Simulation summary

r2SCAN+rVV10 gives the reaction O-InEt2* + NH3 → O-InEt(NH2)* + C2H6 (co-reactant's ligand exchange; following O-H* + InEt3 → O-InEt2* + C2H6; the grafted In is bonded to one O and one OH of the surface) on OH-terminated α-cristobalite SiO<sub>2</sub>(101) with 4.9 OH nm⁻² as single silanols (slab area 1.63 nm² per cell) a saddle-point distance R(In···N) of the bond formed in the reaction of 2.32 Å, a saddle-point distance R(H···O) of the bond formed in the reaction of 1.86 Å, a saddle-point distance R(H···C) of the bond formed in the reaction of 1.38 Å, a saddle-point distance R(N···H) of the bond broken in the reaction of 1.03 Å, a saddle-point distance R(O···H) of the bond broken in the reaction of 1.29 Å and a saddle-point distance R(In···C) of the bond broken in the reaction of 2.38 Å.